Simulation summary

Crystal & Space group & System & Theory & Remark & Result & experiment \\
\hline
chalcopyrite CdGeAs2 & I-42d & Pd substituting for Ge, 1 in 8 & hybrid DFT (HSE06) & - & computed largest gap near E_F 0.226 eV; computed ε(lowest unoccupied) − ε(highest occupied) 0.000 eV & undoped CdGeAs2 (chalcopyrite, I-42d): band gap = 0.55 eV \\
Cs2IrOCl5(001) surface & Cmcm & 8.6 Å thick film & DFT-LDA & doubtful: it includes the strain energy of another functional's geometry & specific surface energy 0.16 J/m2 & - \\
yttrium gold silicide YAuSi & P6_3mc & Zr_{Y} defect, substituted fraction x = 1/8 & PET-OMat-S (machine-learned potential) & - & energy of substitution 0.99 eV & - \\
titanium vanadium carbide TiVC & I-4m2 & (100)-oriented surface, 4.1 Å thick film & hybrid DFT (HSE06) & - & electron affinity χ 3.42 eV & - \\
chromium selenide Cr3Se4 & P-1 & vanadium dopant on a Cr site (site 1 of 2), substituted fraction x = 1/12 & HSEsol & - & total spin moment per cell 1 Bohr magnetons; maximum atom-resolved spin moment 3.446 Bohr magnetons & - \\
CuZn2Al & Pmmn & (100) surface, 8.6 Å film & HISS & doubtful: it includes the strain energy of another functional's geometry & specific surface energy 0.69 J/m2 & - \\
MnNi2Al3 intermetallic & P4/mmm & (110)-oriented surface, 5.9 Å thick film & DFT (r2SCAN) & - & electron work function 4.79 eV & - \\
strontium calcium yttrium selenide SrCa2YSe4 & P2/m & neutral V_{Ca} defect (site 2 of 2), 32 atoms per supercell & AM05 & - & N(E) within ~0.4 eV of E_F 0.208 states/eV per atom & - \\
hexagonal CrSi2(0001) surface & - & 6.3 Å thick film & DFT (PBEsol) & - & specific surface energy 2.18 J/m2 & - \\
niobium molybdenum nitride NbMo3N4 & P3m1 & - & DFT (r2SCAN) & - & E_f -0.68 eV per atom & - \\
FePt8 intermetallic & - & thin film exposing the (100) face, approx. thickness: 8 Å, orientation: {110} (parent cubic basis), substitution: Cu for outermost Pt & DFT (r2SCAN) & - & N(E) within ~0.2 eV of E_F 0.566 states/eV per atom; spin polarisation near the Fermi level -13.26 %; maximum atom-resolved spin moment 3.427 Bohr magnetons & - \\
PtNi8 & I4/mmm & (100) surface, 3.7 Å film & DFT (r2SCAN) & - & N(E) within ~0.2 eV of E_F 1.133 states/eV per atom; spin polarisation near the Fermi level -65.47 %; maximum atom-resolved spin moment 0.928 Bohr magnetons & - \\
A15 Nb3Pt & - & Hf_{Pt} defect, substituted fraction x = 1/8 & optB86b-vdW & - & N(E) within ~0.4 eV of E_F 1.043 states/eV per atom & - \\
Pd5Au3 intermetallic & Cmmm & - & DFT (PBEsol) & - & mean atomic volume 15.4 Å^3/atom & - \\
PbCdBr2I2 & C2/m & - & HSE06+D3(BJ) & - & computed minimum direct band gap 3.702 eV; hole conductivity effective mass (directional harmonic mean) 0.800 m0 & - \\
V3WCr intermetallic & C2/m & (001)-oriented surface, 17.5 Å thick film & r²SCAN+rVV10 & - & electron work function 3.88 eV & - \\